{"compound": "4H-silicon carbide", "space_group": "P6_3mc", "system": "Si_C-Si_C associate, 4H polytype, charge 0, Cs symmetry, local vibrational mode: the 2nd highest of 5, mainly a stretch of Si-Si, in a phonon gap", "method": "DFT (r2SCAN)", "fraction of the mode's kinetic energy on a nearby Si atom (largest contribution among 4 such atoms)": 0.35, "mode kinetic energy fraction on the defect Si": 0.14, "E_kin(atom)/E_kin(mode) for Si at 2.15 Å from the defect's Si (higher ratio of 2 such atoms)": 0.11, "fractional contribution of a nearby silicon atom to the kinetic energy of the mode (2nd highest of 4 such contributions)": 0.09, "kinetic energy distribution (KED) fraction of the mode for Si at 2.15 Å from the defect Si (lower-share atom of 2)": 0.08, "mode kinetic energy fraction on the 3rd-largest contributor of 4 nearby Si atoms": 0.07}
{"compound": "cubic yttria", "system": "N_O-Al_Y associate, charge +3, C1 symmetry, local vibrational mode: the 3rd highest of 6", "method": "DFT (r2SCAN)", "fraction of the mode's kinetic energy on one O atom 1.77 Å from the defect Al atom": 0.35, "mode kinetic energy fraction on the defect Al": 0.20, "fraction of the mode's kinetic energy on one O atom 1.78 Å from the defect Al atom": 0.18, "fraction of the mode's kinetic energy on one O atom 1.76 Å from the defect Al atom": 0.12, "mode kinetic energy fraction on the defect N": 0.07, "fraction of the mode's kinetic energy on one O atom 1.48 Å from the defect N atom": 0.03}
{"compound": "wurtzite gallium nitride", "system": "F_i-F_i associate, charge -1, Cs symmetry, local vibrational mode: the 3rd highest of 4 found about its light atoms, shared by the defect's F and F, in a phonon gap", "method": "DFT (r2SCAN)", "proportion of the vibrational mode's kinetic energy carried by the defect F with the larger separation from its closest Ga": 0.41, "fraction of the mode's kinetic energy on the defect F atom that is closer to its nearest Ga": 0.32, "fraction of the mode's kinetic energy on a Ga atom 1.92 Å from the defect's F atom": 0.03, "angle of the vibration direction to the c-axis for the defect's fluorine atom with the greater distance to its nearest gallium neighbor [deg]": 32}
{"compound": "CuAu-I ordered InGaAs2", "space_group": "P-4m2", "system": "Si on Ga's site next to Zn on Ga's site, In and Ga in alternate (001) planes (the real alloy is mostly random), charge 0, Cs symmetry, local vibrational mode: the highest of 3", "method": "DFT (r2SCAN)", "mode kinetic energy fraction on the defect Si": 0.83, "fraction of the mode's kinetic energy on one As atom 2.38 Å from the defect Si atom": 0.10, "fraction of the mode's kinetic energy on one As atom 2.41 Å from the defect Si atom": 0.04, "angle between the c axis and the displacement of the defect Si atom [deg]": 77}
{"compound": "ferroelectric orthorhombic hafnia", "system": "H_i-V_O associate, charge -1, at a 4-fold site of O, C1 symmetry, local vibrational mode: the 3rd highest of 3", "method": "DFT (r2SCAN)", "mode kinetic energy fraction on the defect H": 0.96}
{"compound": "HfZrO4", "space_group": "Pc", "system": "Al on Hf's site next to C on O's site, polar orthorhombic phase, Hf and Zr in alternate (001) planes, charge 0, at a 3-fold site of O, C1 symmetry, local vibrational mode: the highest of 2, shared by the defect's C and Al", "method": "DFT (r2SCAN)", "mode kinetic energy fraction on the defect C": 0.59, "mode kinetic energy fraction on the defect Al": 0.24, "fraction of the mode's kinetic energy on one O atom 1.77 Å from the defect Al atom": 0.06, "fraction of the mode's kinetic energy on one O atom 1.49 Å from the defect C atom": 0.04}
{"compound": "bixbyite indium(III) oxide", "space_group": "Ia-3", "system": "Na_In center, charge -2, S6 symmetry, local vibrational mode: the only one, 2-fold degenerate, in a phonon gap", "method": "DFT (r2SCAN)", "remark": "may lie within the host's longitudinal optical band", "mode kinetic energy fraction on the defect Na": 0.50}
{"compound": "beta-gallium(III) oxide", "space_group": "C2/m", "system": "Si_Ga-In_Ga associate, charge +1, at a 6-fold site of Ga and a 4-fold site of Ga, C1 symmetry, local vibrational mode: the 3rd highest of 4, mainly a stretch of O-Si", "method": "DFT (r2SCAN)", "fraction of the mode's kinetic energy on one O atom 1.65 Å from the defect Si atom": 0.38, "mode kinetic energy fraction on the defect Si": 0.32, "fraction of the mode's kinetic energy on one O atom 1.64 Å from the defect Si atom": 0.08, "fraction of the mode's kinetic energy on one O atom 1.66 Å from the defect Si atom": 0.07}
{"compound": "zinc-blende InP", "space_group": "F-43m", "system": "C on P's site next to Si on In's site, charge 0, C3v symmetry, local vibrational mode: the 5th highest of 6 found about its light atoms, in a phonon gap", "method": "DFT (r2SCAN)", "remark": "further local modes may be missing", "mode kinetic energy fraction on the defect Si": 0.27, "mode KE fraction on one P at 2.37 Å from defect Si (max. of 3 values)": 0.17, "fraction of the mode's kinetic energy on a P atom 2.37 Å from the defect's Si atom (2nd largest fraction among 3 such atoms)": 0.14, "kinetic energy fraction of the mode localised on the 3rd largest contributor of the 3 P neighbours at 2.37 Å from the defect Si": 0.14, "mode kinetic energy fraction on the defect C": 0.06, "highest single-atom kinetic energy fraction of the mode among 3 In neighbors at 2.31 Å from the defect C atom": 0.04}